Computed values

[TASK] C on N's site near the interface of Al2O3 on GaN(0001), 6.1 Å into the GaN from interface 2, the N face, (000-1), of GaN against Al2O3 (remark: one site in one model; shallow levels aren't counted): stable charge state q at EF = EV (GaN) = 0.00 e, lowest-energy charge state with the Fermi level at the GaN CBM = -1 e
[TASK] O vacancy plus F close to the interface between SiO2 and a polar face of GaN, 1.2 Å into the amorphous SiO2 from interface 1, the Ga face, (0001), of GaN against SiO2 (remark: one site in one model; shallow levels aren't counted; includes a wider rearrangement of the stack): stable charge state q at EF = EV (GaN) = 1 e, lowest-energy charge state with the Fermi level at the GaN CBM = -1 e